Simulation summary

With HSE06-D3(BJ)//r2SCAN+rVV10, we obtain for the reaction H2O(g) → OH* + H* (dissociative adsorption) at the two atoms of the upper terrace's last dimer (bare Si and bare Si) on otherwise H-covered Si(001)-2×1 with rebonded SB steps (4.73 nm² cell) (remark: not checked against measurements) an E_ads of the unreacted molecule (negative = bound) of -0.62 eV and an E(product) − E(separated reactants) of -2.56 eV.
With r2SCAN+rVV10, we obtain for the reaction O-H* + SiMe(OMe)3 → O-SiMe(OMe)2* + MeOH (first ligand exchange) on α-cristobalite SiO2(101) with 4.9 single silanols per nm² (1.63 nm² cell) (remark: not checked against measurements) an E_ads of the unreacted molecule (negative = bound) of -1.08 eV, an energy of the separated products relative to the separated reactants of -0.72 eV, a reaction energy at the most stable site found, from separated reactants to separated products of -0.82 eV, an E(adsorbed products) − E(separated reactants), before desorption of -1.08 eV and a ΔE_des of the gaseous product of 0.36 eV.